First-principles data

r²SCAN run on SiC: 4H-SiC with 2 C and 3 O added, in charge state −1, structure 61dc9d finished: energy from the start = 0.36 eV
r2SCAN+rVV10 run on rhombohedral PbMg2SnO6 (R-3, no. 148) finished: volume = 11.6 Å³/atom